DFT results

Formula & Symmetry & Case & Functional & Remark & Result \\
\hline
Ta$_2$HfC$_2$ (01$\bar{1}$5) & R$\bar{3}$m & - & r²SCAN & - & WF 4.12 eV \\
double perovskite ReBa$_2$LiO$_6$ & Fm$\bar{3}$m & - & r²SCAN & - & calculated density 6.99 g/cm³; E$_{hull}$ (compound itself excluded from the hull) -89 meV atom⁻¹; cohesion energy 5.62 eV per atom \\
ZnMgSeS & P3m1 & Cu$_\text{Mg}$ & the study of a defect (r2SCAN, against HSE06's band edges, with one trapped carrier's self-interaction removed) & - & E$_{form}$ (mid-gap Fermi level, growth conditions favoring the defect) 0.26 eV \\
TaIrO$_4$ & I4$_1$md & - & r²SCAN & - & bulk modulus 265 GPa \\
V$_3$InAg$_2$Ca$_2$O$_{12}$ & Cc & - & r²SCAN & - & modulus of rigidity (G) 23 GPa; E 63 GPa \\
GaAs3O6 & P31c & - & HSE06 & - & magnetization M 0.00 μ_B/atom \\
Bi$_2$Sr$_2$O$_4$Se & I4/mmm & - & r2SCAN+rVV10 & - & modulus of rigidity (G) 25 GPa; E 63 GPa \\
BeBa$_3$O$_4$ & R$\bar{3}$c & - & r2SCAN, of the electrons alone, at long wavelengths & - & refractive index 1.928; birefringence Δn 0.022 \\
CoKO$_2$ & R$\bar{3}$m & - & r2SCAN+U+rVV10 & - & bulk modulus 153 GPa \\
Mg$_7$CaO$_8$ & Fm$\bar{3}$m & - & an estimate of Ce³⁺'s light (r2SCAN+U ΔSCF and a learned potential's force constants) & - & estimated Ce³⁺ Stokes shift 0.24 eV; estimated FWHM of each of the two Ce³⁺ emission bands at room temperature 215 meV \\
GaCoZr$_4$ & P4/mcc & - & r²SCAN & - & maximum on-site magnetic moment 0.54 Bohr magnetons; magnetic polarization J 0.00 T; modulus of the electron spin polarization P(E$_F$) 0.00 %; min(E$_{non}$-FM) − E$_{FM}$ -4 meV per magnetic atom \\
Fe$_9$Mn$_3$Si$_4$ (013) & Amm2 & - & r²SCAN & - & γ$_{surf}$ 1.94 J m⁻² \\
Bi$_2$AuZr$_3$Y$_3$ & P$\bar{6}$2m & - & r²SCAN & - & bulk modulus 78 GPa \\
Na4MoO4Te & P-42m & - & r2SCAN+rVV10 & - & magnetization M 0.00 μ_B/atom \\
Al$_5$Si$_4$C$_4$N$_5$ & Cmc2$_1$ & - & r2SCAN+rVV10 & - & enthalpy of formation -1.06 eV per atom \\
Os$_2$Te$_3$Se & P2$_1$ & - & HSE06 & - & theoretical direct band gap 0.57 eV; theoretical fundamental gap including spin–orbit effects 0.33 eV \\
W$_{11}$OsAl$_8$O$_{48}$ & P1 & start: r²SCAN & G0W0 from r2SCAN & - & smallest direct energy gap from single-shot GW with r²SCAN orbitals and eigenvalues 4.02 eV; direct QP gap minus fundamental QP gap (G_0W_0 from r2SCAN) 0.00 eV \\
Mo$_2$Ti$_2$C$_3$As$_2$ & P$\bar{3}$m1 & - & r²SCAN & - & enthalpy of formation -0.47 eV per atom \\
Sc$_4$Au$_3$AgO$_8$ & R$\bar{3}$m & - & G0W0 with spin-orbit coupling & - & theoretical band gap 3.27 eV \\
WOTe7Cl5 & Pcca & - & r2SCAN+rVV10 & - & maximum on-site magnetic moment 0.29 Bohr magnetons; magnetic polarization J 0.00 T; min(E$_{non}$-FM) − E$_{FM}$ -2 meV per magnetic atom \\
MoScN$_2$ (20$\bar{2}$1) & P6$_3$/mmc & - & r²SCAN & - & γ$_{surf}$ 1.24 J m⁻² \\
TiTc2Si & Fm-3m & (211) surface & r²SCAN & - & WF 4.25 eV \\
MgAc$_2$O$_4$ & I4/mmm & Cl$_\text{i}$ & r2SCAN, against HSE06's band edges & - & position of the defect's donor level below E$_{CBM}$ 3.51 eV \\
ReSrO$_4$ & I4$_1$/a & - & r²SCAN & - & modulus of rigidity (G) 34 GPa; E 88 GPa \\
Cs4AsSe4 & P-1 & - & r2SCAN+rVV10 & - & enthalpy of formation -1.11 eV per atom \\
Co$_2$Ge$_3$TaO$_{12}$ & Cmm2 & - & r2SCAN+U & - & maximum on-site magnetic moment 0.92 Bohr magnetons; magnetic polarization J 0.00 T; min(E$_{non}$-FM) − E$_{FM}$ -3 meV per magnetic atom \\
Ba$_3$O$_{14}$ & Amm2 & - & r2SCAN+rVV10 & - & mean surface energy of the equilibrium morphology 0.32 J m⁻²; relative area of the most exposed facet family in the Wulff construction 36 %; degree of flatness of the equilibrium particle shape 1.6; elongation of the equilibrium morphology 1.05; particle sphericity from the Wulff construction 0.88; formation energy ΔE$_f$ for a 5 nm crystallite -1.098 eV per atom \\
Er3Zr3RuPd2 & P-62m & - & r²SCAN & 4f moments left out & magnetization M 0.00 μ_B/atom \\
Sr13Nd3Al8Ta8O48 & F-43m & - & r²SCAN & - & calculated density 7.04 g/cm³; E$_{hull}$ (compound itself excluded from the hull) 58 meV atom⁻¹; electronic density of states at the Fermi level N(E$_F$) 0.22 per eV per atom \\
Li$_3$As$_4$O$_{12}$ & P$\bar{1}$ & - & r2SCAN+rVV10 & - & bulk modulus 103 GPa \\
TiGeSi (130) & Cmcm & - & r²SCAN & - & γ$_{surf}$ 1.33 J m⁻² \\
Ca$_8$Ba$_4$H$_{21}$F$_3$ & P$\bar{6}$2m & Na$_\text{Ca}$ & r2SCAN, against HSE06's band edges & - & position of the defect's donor level below E$_{CBM}$ 1.76 eV; acceptor transition level relative to the valence band maximum 2.14 eV; ionization energy of the deepest defect level, measured from the nearer band edge 1.76 eV \\